rhombohedral Sc2TeI2 [R-3m, rhombohedral] was studied in r2SCAN+rVV10, where its ω_p (E ∥ a) equals 3.61 eV, its b-axis plasma frequency equals 3.61 eV, its unscreened plasma frequency along c equals 0.48 eV and its maximum plasma frequency over all directions equals 3.61 eV.
AgIn2Se4 [I-4] was studied in r2SCAN+rVV10, where its ω_p (E ∥ a) equals 2.39 eV, its b-axis plasma frequency equals 2.39 eV, its unscreened plasma frequency along c equals 2.54 eV and its maximum plasma frequency over all directions equals 2.54 eV.
orthorhombic CsTl4Sb2 [Cmmm, orthorhombic] was studied in r2SCAN+rVV10, where its ω_p (E ∥ a) equals 3.00 eV, its b-axis plasma frequency equals 2.50 eV, its unscreened plasma frequency along c equals 3.14 eV and its maximum plasma frequency over all directions equals 3.14 eV.
cubic MoCr2 [Fd-3m, cubic] was studied in r2SCAN+rVV10, where its ω_p (E ∥ a) equals 3.45 eV, its b-axis plasma frequency equals 3.45 eV, its unscreened plasma frequency along c equals 3.45 eV and its maximum plasma frequency over all directions equals 3.45 eV.
Within r2SCAN+rVV10, monoclinic In3Se2S2 [C2/m, monoclinic] is found to have an ω_p (E ∥ a) of 1.88 eV, a b-axis plasma frequency of 4.13 eV, an unscreened plasma frequency along c of 4.11 eV and a maximum plasma frequency over all directions of 4.13 eV.
tetragonal Nb3Al2 [P4/mbm, tetragonal] was studied in r2SCAN+rVV10, where its ω_p (E ∥ a) equals 2.80 eV, its b-axis plasma frequency equals 2.80 eV, its unscreened plasma frequency along c equals 4.80 eV and its maximum plasma frequency over all directions equals 4.80 eV.
Within r2SCAN+rVV10, hexagonal PbTa3S6 [P6_3/mcm, hexagonal] is found to have an ω_p (E ∥ a) of 2.79 eV, a b-axis plasma frequency of 2.79 eV, an unscreened plasma frequency along c of 0.62 eV and a maximum plasma frequency over all directions of 2.79 eV.
ZrNb2H6 [Immm] was studied in r2SCAN+rVV10, where its ω_p (E ∥ a) equals 4.19 eV, its b-axis plasma frequency equals 4.27 eV, its unscreened plasma frequency along c equals 3.83 eV and its maximum plasma frequency over all directions equals 4.27 eV.
Within r2SCAN+rVV10, MgIr2 [Cmcm] is found to have an ω_p (E ∥ a) of 4.19 eV, a b-axis plasma frequency of 2.80 eV, an unscreened plasma frequency along c of 4.11 eV and a maximum plasma frequency over all directions of 4.19 eV.
tetragonal Li2LaTa2O7 [I4/mmm, tetragonal] was studied in r2SCAN, where its ω_p (E ∥ a) equals 3.18 eV, its b-axis plasma frequency equals 3.18 eV and its unscreened plasma frequency along c equals 0.13 eV.
rhombohedral Pt3Ag2 [R-3m, rhombohedral] was studied in r2SCAN+rVV10, where its ω_p (E ∥ a) equals 7.76 eV, its b-axis plasma frequency equals 7.76 eV, its unscreened plasma frequency along c equals 4.73 eV and its maximum plasma frequency over all directions equals 7.76 eV.
Within r2SCAN+rVV10, rhombohedral Bi3Se4 [R-3m, rhombohedral] is found to have an ω_p (E ∥ a) of 3.57 eV, a b-axis plasma frequency of 3.57 eV, an unscreened plasma frequency along c of 1.83 eV and a maximum plasma frequency over all directions of 3.57 eV.
SbTeSe4 [P2/m] was studied in r2SCAN+rVV10, where its ω_p (E ∥ a) equals 2.76 eV, its b-axis plasma frequency equals 2.60 eV, its unscreened plasma frequency along c equals 2.59 eV and its maximum plasma frequency over all directions equals 2.79 eV.
tetragonal KRh2As2 [I4/mmm, tetragonal] was studied in r2SCAN+rVV10, where its ω_p (E ∥ a) equals 4.08 eV, its b-axis plasma frequency equals 4.08 eV, its unscreened plasma frequency along c equals 1.57 eV and its maximum plasma frequency over all directions equals 4.08 eV.
Within r2SCAN+rVV10, tetragonal CaInP [P4/nmm, tetragonal] is found to have an ω_p (E ∥ a) of 4.11 eV, a b-axis plasma frequency of 4.11 eV, an unscreened plasma frequency along c of 2.17 eV and a maximum plasma frequency over all directions of 4.11 eV.
L12 niobium trialuminide was studied in r2SCAN+rVV10, where its ω_p (E ∥ a) equals 5.76 eV, its b-axis plasma frequency equals 5.76 eV, its unscreened plasma frequency along c equals 5.76 eV and its maximum plasma frequency over all directions equals 5.76 eV.
Within r2SCAN+rVV10, monoclinic SbTe2Se6 [C2/m, monoclinic] is found to have an ω_p (E ∥ a) of 1.84 eV, a b-axis plasma frequency of 2.21 eV, an unscreened plasma frequency along c of 1.79 eV and a maximum plasma frequency over all directions of 2.21 eV.
Within r2SCAN+rVV10, Sc3Te2S2 [C2/m] is found to have an ω_p (E ∥ a) of 2.26 eV, a b-axis plasma frequency of 3.62 eV, an unscreened plasma frequency along c of 2.46 eV and a maximum plasma frequency over all directions of 3.62 eV.
monoclinic Pb2BiTe2Se2 [C2/m, monoclinic] was studied in r2SCAN+rVV10, where its ω_p (E ∥ a) equals 2.18 eV, its b-axis plasma frequency equals 2.68 eV, its unscreened plasma frequency along c equals 1.72 eV and its maximum plasma frequency over all directions equals 2.68 eV.
Within r2SCAN+rVV10, YBeBi [Cmcm] is found to have an ω_p (E ∥ a) of 3.11 eV, a b-axis plasma frequency of 1.40 eV, an unscreened plasma frequency along c of 6.53 eV and a maximum plasma frequency over all directions of 6.53 eV.